Simulation summary

MgZnO2 (space group I41/amd), (001) surface, 6.4 Å film; DFT-r2SCAN; IP 4.6 eV
Na2PdSe2 (space group Cmc21); DFT-PBEsol; volume per atom 22 Å³/atom
In2MnHf2S6 (space group C2/m, #12); DFT-PBEsol; net spin moment 0.5 μ_B/atom
In5Al2P5Sb2 (space group R3m); DFT-r2SCAN; enthalpy of formation -0.3 eV/atom